Computed values

The reaction O-H* + Mo(NtBu)2(NMe2)2 → O-Mo(NtBu)2(NMe2)* + HNMe2 (Mo(NtBu)2(NMe2)2 = bis(tert-butylimido)bis(dimethylamido)molybdenum) at a full inhibitor layer of acetylacetone (enol) (bound by Hacac + OH* → C5H7O2* + H2O; 3.6 per nm²), less one molecule per cell, on amorphous Al₂O₃ with 7.2×10¹⁴ OH/cm² (1.11 nm² supercell, gas pressure 10 Pa) was studied in transition-state theory on ωB97M-V//r²SCAN+rVV10 (remark: not checked against measurements; a lower path may exist; crowded by its periodic images; one patch of a glass that a learned potential made; the slab has a lower form; with estimated vibrations), where its Arrhenius activation energy referenced to the adsorbed state at 250 °C equals 1.98 eV and its log10 of the rate constant from the adsorbed state in s⁻¹ at 250 °C equals -10.7.

The reaction O-H* + HfCp(NMe2)3 → O-Hf(C5H5)(NMe2)2* + HNMe2 (HfCp(NMe2)3 = (cyclopentadienyl)tris(dimethylamido)hafnium) at a full inhibitor layer of (dimethylamino)trimethylsilane (bound by SiMe3(NMe2) + H* → SiC3H9* + C2H7N; 2.8 per nm²), less one molecule per cell, on amorphous SiO₂ with 4.1×10¹⁴ OH/cm² (1.45 nm² supercell, gas pressure 10 Pa) was studied in transition-state theory on ωB97M-V//r²SCAN+rVV10 (remark: not checked against measurements; one patch of a glass that a learned potential made; the slab has a lower form; with estimated vibrations), where its Arrhenius activation energy referenced to the adsorbed state at 250 °C equals 0.16 eV, its log10 of the rate constant from the adsorbed state in s⁻¹ at 250 °C equals 10.0, its decadic logarithm of the reverse reaction rate constant, k in s⁻¹, at 250 °C equals 8.5 and its log10 of the probability of reaction per gas-surface collision at 250 °C equals -2.0.

The reaction C4H9O2* + H2 → C4H10O2 + H* at a full inhibitor layer of butanal (bound by butanal + H* → C4H9O*; 3.0 per nm²) on hydroxylated m-ZrO₂(1̄11) with 4.5 × 10¹⁴ bridging OH/cm² (1.33 nm² supercell, gas pressure 10 Pa) was studied in transition-state theory on ωB97M-V//r²SCAN+rVV10 (remark: r2SCAN+rVV10 missed its lab check on layers' densities and losses; the reference surface relaxed to a lower form), where its Arrhenius activation energy referenced to the adsorbed state at 250 °C equals 1.40 eV, its log10 of the rate constant from the adsorbed state in s⁻¹ at 250 °C equals -2.7, its decadic logarithm of the reverse reaction rate constant, k in s⁻¹, at 250 °C equals 11.2, its E_a for desorption of the gaseous product (Arrhenius, 250 °C) equals 1.49 eV, its 250 °C desorption rate constant of the gaseous product, as log10(k/s⁻¹) equals 4.0 and its log10 of the probability of reaction per gas-surface collision at 250 °C equals -23.0.

The reaction O-H* + HfCp(NMe2)3 → O-Hf(C5H5)(NMe2)2* + HNMe2 (HfCp(NMe2)3 = (cyclopentadienyl)tris(dimethylamido)hafnium) at a full inhibitor layer of 1,3-dimethylimidazol-2-ylidene (bound by IMe + H* → C5H9N2*; 0.8 per nm²) on amorphous HfO₂ with 6.7×10¹⁴ OH/cm² (1.19 nm² supercell, gas pressure 10 Pa) was studied in transition-state theory on r²SCAN+rVV10 (remark: not checked against measurements; from a constrained structure, not a true saddle; one patch of a glass that a learned potential made; the rate leaves out the wait in a deeper state, so may be far too fast; the top may be a constrained point on the way into the layer; with estimated vibrations), where its Arrhenius activation energy referenced to the adsorbed state at 250 °C equals 0.42 eV, its log10 of the first-order pre-exponential factor for reaction of the adsorbed species in s⁻¹ at 250 °C equals 13.1, its log10 of the rate constant from the adsorbed state in s⁻¹ at 250 °C equals 9.1, its decadic logarithm of the reverse reaction rate constant, k in s⁻¹, at 250 °C equals -0.8 and its log10 of the probability of reaction per gas-surface collision at 250 °C equals -2.3.

Within transition-state theory on r²SCAN+rVV10, the reaction HfCp(NMe2)3 → C11H22HfN3* + H* (by C-H scission; HfCp(NMe2)3 = (cyclopentadienyl)tris(dimethylamido)hafnium) at a full inhibitor layer of acetylacetone (enol) (bound by Hacac → C5H7O2* + ½ H2; 2.7 per nm²) on bare W(110) (1.48 nm² cell, gas at 10 Pa) (remark: not checked against measurements; with estimated vibrations) is found to have an Arrhenius activation energy referenced to the adsorbed state at 250 °C of 2.28 eV, a log10 of the first-order pre-exponential factor for reaction of the adsorbed species in s⁻¹ at 250 °C of 8.2, a log10 of the rate constant from the adsorbed state in s⁻¹ at 250 °C of -13.8 and a log10 of the probability of reaction per gas-surface collision at 250 °C of -26.1.

Within transition-state theory on optB88-vdW//r²SCAN+rVV10, the reaction N-H* + Hf(MeCp)2Me(OMe) → N-Hf(MeCp)2(OMe)* + CH4 (Hf(MeCp)2Me(OMe) = methoxo(methyl)bis(methylcyclopentadienyl)hafnium) at a full inhibitor layer of acetylacetone (enol) (bound by Hacac + NH2* → C5H7O2* + NH3; 3.4 per nm²), less one molecule per cell, on amorphous Si₃N₄ surface with 4.3 NH₂ nm⁻² and 4.3 NH nm⁻² (1.16 nm² supercell, gas pressure 10 Pa) (remark: not checked against measurements; an unconfirmed saddle; its edge-sharing tetrahedra may be unusually reactive; one patch of a glass that a learned potential made; the slab has a lower form; with estimated vibrations) is found to have an Arrhenius activation energy referenced to the adsorbed state at 250 °C of 2.12 eV, a log10 of the rate constant from the adsorbed state in s⁻¹ at 250 °C of -10.2, a decadic logarithm of the reverse reaction rate constant, k in s⁻¹, at 250 °C of 3.0 and a log10 of the probability of reaction per gas-surface collision at 250 °C of -18.4.

The reaction RuO4 → RuO3* + O* at a full inhibitor layer of iodoethane (bound by EtI → C2H5* + I*; 2.7 per nm²), less one molecule per cell, on clean Cu(111) surface (1.48 nm² supercell, gas pressure 10 Pa) was studied in transition-state theory on rev-vdW-DF2//r²SCAN+rVV10 (remark: not checked against measurements; with estimated vibrations), where its Arrhenius activation energy referenced to the adsorbed state at 250 °C equals 0.76 eV, its log10 of the rate constant from the adsorbed state in s⁻¹ at 250 °C equals 5.9, its decadic logarithm of the reverse reaction rate constant, k in s⁻¹, at 250 °C equals 10.2 and its log₁₀ of the forward reaction rate per surface site (s⁻¹) at 250 °C, back reaction ignored equals 4.2.

The reaction N-H* + MoO2Cl2 → N-MoOCl2(OH)* on TiN(111), with a full layer of NH in the places of the next N (0.93 nm² cell, gas at 10 Pa) was studied in transition-state theory on rev-vdW-DF2//r²SCAN+rVV10 (remark: this method missed its lab check on sticking probabilities; crowded by its periodic images; the adsorbed molecule is an ion), where its Arrhenius activation energy referenced to the adsorbed state at 250 °C equals 0.80 eV, its log10 of the rate constant from the adsorbed state in s⁻¹ at 250 °C equals 4.3 and its log₁₀ of the forward reaction rate per surface site (s⁻¹) at 250 °C, back reaction ignored equals 0.3.